crystal; symmetry; system; theory; defect formation energy of the ionised donor at the conduction band edge [eV]
Cd2CuGaS4; P2, no. 3; In atom occupying a Cd lattice site (InCd); derived from HSE06, and from a hydrogen-like model (on r²SCAN's band mass), and from the study of a defect (r²SCAN, against HSE06's band edges); 0.30
ordered Cd0.8Zn0.2O; I4/m, no. 87; F atom occupying an O lattice site (FO); derived from HSE06, and from a hydrogen-like model (on r²SCAN+rVV10's band mass), and from the study of a defect (r²SCAN+rVV10, against HSE06's band edges); -0.89
Cd2GaLiTe4; I-4, no. 82; In atom occupying a Cd lattice site (InCd); derived from HSE06, and from the study of a defect (r²SCAN, against HSE06's band edges, with one trapped carrier's self-interaction removed); 1.06
GaGeN3Zn; Cc, no. 9; O atom occupying a N lattice site (ON); derived from HSE06, and from a hydrogen-like model (on r²SCAN+rVV10's band mass), and from the study of a defect (r²SCAN+rVV10, against HSE06's band edges); 1.54